Simulation summary

r²SCAN predicts that NdRhSb [P6̄2m] has a ΔH_f of -1.02 eV per atom. r²SCAN predicts that Zr₂Cr₃Si₃H [P4/nmm] has a ΔH_f of -0.50 eV per atom. As measured, TlSe (I4/mcm) has a formation enthalpy of -61.1 kJ/mol (tetragonal, 298 K). HSE06+D3 predicts that TlSe [I4/mcm] has a ΔH_f of -0.34 eV per atom. r2SCAN+rVV10 gives SiP₂ [Cmm2] a ΔH_f of -0.04 eV per atom. r2SCAN+rVV10 gives LiSrN [P42/mmc] a ΔH_f of -0.64 eV per atom. PBE gives BaZnAsH [P3m1] a ΔH_f of -0.72 eV per atom. r²SCAN predicts that CaZrF6 [P21/m] has a ΔH_f of -4.15 eV per atom. r2SCAN+rVV10 predicts that TiNbTe4 [P3m1] has a ΔH_f of -0.68 eV per atom. PBE gives NbB₃C₃ [Pm3̄n] a ΔH_f of 0.69 eV per atom. PBE predicts that Li₂B₂O [R3̄m] has a ΔH_f of -0.65 eV per atom. r2SCAN+rVV10 predicts that CsCaCl3 [R-3m] has a ΔH_f of -2.65 eV per atom. r²SCAN predicts that K₂Cu₈S₇ [I4̄m2] has a ΔH_f of -0.52 eV per atom.